Simulation summary

* rhombohedral Ni3Se2 [R32], (10-10) surface, 5.1 Å film: GGA-PBEsol DOS near EF (about ±0.2 eV) 0.921 states/eV per atom
* Ca2Ag (100) surface [I4/mmm], 5.5 Å thick: r2SCAN+SOC (remark: doubtful) DOS near EF (about ±0.2 eV) 0.850 states/eV per atom
* BaMgAl2Si [Imm2], (010) surface, 9.2 Å film: optB88-vdW (remark: doubtful) DOS near EF (about ±0.2 eV) 0.576 states/eV per atom
* La3Ni2Ge2 (100) surface [Immm], 8.5 Å thick: r2SCAN+rVV10 DOS near EF (about ±0.2 eV) 0.851 states/eV per atom
* RuRhPtAl3 [Amm2]: mBEEF DOS near EF (about ±0.2 eV) 0.205 states/eV per atom
* TiNbV (110) surface [P4/nmm], 6.7 Å thick: HSE DOS near EF (about ±0.2 eV) 0.828 states/eV per atom
* MgIn2 (010) surface [Cm], 6.7 Å thick: GGA-PBEsol DOS near EF (about ±0.2 eV) 0.455 states/eV per atom
* corundum-type titanium(III) oxide (11-20) surface [R-3c], 10.1 Å thick: GGA-PBEsol DOS near EF (about ±0.2 eV) 0.415 states/eV per atom
* Ru2Co2NiAl5, (11-20) film, about 8 Å thick (on the ordered crystal's own axes), with Cu for the outermost Al: GGA-PBEsol DOS near EF (about ±0.2 eV) 1.052 states/eV per atom, spin polarisation in the vicinity of the Fermi level -25.16 %, largest local magnetic moment (spin contribution) 1.386 μB
* Ti2FeIn, thin film exposing the (110) face, ≈8-Å-thick layer with the outermost In substituted by Al, indices in the ordered crystal's lattice basis: r²SCAN DOS near EF (about ±0.2 eV) 0.912 states/eV per atom
* MoCoSi (110) surface [F-43m], 3.9 Å thick: DFT-LDA DOS near EF (about ±0.2 eV) 1.205 states/eV per atom, largest local magnetic moment (spin contribution) 0.002 μB
* MoRu3Si2, thin film exposing the (110) face, ≈8-Å-thick layer with the outermost Ru substituted by Pt, indices in the ordered crystal's lattice basis: GGA-PBEsol DOS near EF (about ±0.2 eV) 0.568 states/eV per atom
* CaMg3Zn (010) surface [P2_1/m], 8.5 Å thick: GGA-PBEsol (remark: doubtful) DOS near EF (about ±0.2 eV) 0.498 states/eV per atom
* LaAu2ZnGa [I-4m2]: PBEsol+D3 DOS near EF (about ±0.2 eV) 0.640 states/eV per atom
* Y3Pt2Si3 (110) surface [Cmcm], 7.8 Å thick: GGA-PBEsol DOS near EF (about ±0.2 eV) 0.709 states/eV per atom
* TaVN (11-20) surface [P3m1], 6.0 Å thick: optPBE-vdW DOS near EF (about ±0.2 eV) 0.907 states/eV per atom